Simulation summary

| crystal | space group | case | theory | remark | p-projected spin magnetization within the atom's PAW sphere [electrons] |
|---|---|---|---|---|---|
| monoclinic HfO2 | P21/c | C replacing O next to Mg replacing Hf, charge +1, spin 1/2, on the O site with 3 Hf at a mean 2.08 Å, about C1 symmetry, nucleus: O with 4 Hf at 2.12 to 2.27 Å and 1 O at 2.42 Å, 2.47 Å from the atom with the most spin | DFT-HSE06 | - | 0.011 |
| wurtzite AlN | P63mc | Hf on Al's site, charge -1, spin 1, about Cs symmetry, nucleus: N with 4 Al at 1.84 to 1.91 Å, 3.53 Å from the atom with the most spin | DFT-HSE06 | the ground state is unsure | 0.045 |
| BN | F-43m | C replacing B next to the B vacancy, charge +1, spin 3/2, about Cs symmetry, nucleus: N with 3 B at 1.53 Å, with the most spin | DFT-HSE06 | - | 0.489 |
| β-Ga2O3 | - | Pb replacing Ga, charge 0, spin 1/2, on the Ga site with 6 O at a mean 2.00 Å, about Cs symmetry, nucleus: O with 3 Ga at 1.86 to 2.07 Å and 1 Pb at 2.34 Å, 2.34 Å from the atom with the most spin, mean of 2 alike | DFT-HSE06 | this charge is never the stable one | 0.056 |
| low quartz (SiO2) | - | interstitial Ir atom, charge 0, spin 1/2, about C1 symmetry, nucleus: O with 2 Si at 1.61 to 1.63 Å, 2.71 Å from the atom with the most spin | DFT-HSE06 | - | 0.024 |
| Si2N2O | Cmc21 | Ni replacing Si, charge 0, spin 2, about C1 symmetry, nucleus: N with 2 Si at 1.70 Å and 1 Ni at 1.84 Å, 1.84 Å from the atom with the most spin | DFT-HSE06 | - | 0.211 |
| monoclinic ZrO2 | P21/c | Ge on Zr's site next to Ta on Zr's site, charge 0, spin 1/2, about C1 symmetry, nucleus: O with 3 Zr at 2.09 to 2.18 Å, 2.54 Å from the atom with the most spin | DFT-HSE06 | this charge is never the stable one | 0.026 |
| α-Al2O3 | R-3c | Ta on Al's site, charge -1, spin 3/2, about C3 symmetry, nucleus: O with 4 Al at 1.85 to 2.00 Å, 3.23 Å from the atom with the most spin, mean of 3 alike | DFT-HSE06 | - | 0.003 |
| zircon-type HfSiO4 | - | Si antisite on the Hf site next to the O vacancy, charge -1, spin 1/2, about C1 symmetry, nucleus: O with 2 Si at 1.66 to 1.74 Å and 1 Hf at 2.30 Å, 1.74 Å from the atom with the most spin | DFT-HSE06 | - | 0.031 |
| MgO | Fm-3m | B replacing Mg next to Sc replacing Mg, charge -1, spin 1/2, about Cs symmetry, nucleus: O with 1 B at 1.37 Å and 5 Mg at 2.05 to 2.41 Å, 1.37 Å from the atom with the most spin | DFT-HSE06 | - | 0.047 |
| tetragonal rutile SnO2 | - | Ga replacing Sn next to In replacing Sn, charge -1, spin 1/2, about Cs symmetry, nucleus: O with 1 Ga at 2.13 Å, 1 Sn at 2.16 Å and 1 In at 2.28 Å, with the most spin | DFT-HSE06 | - | 0.724 |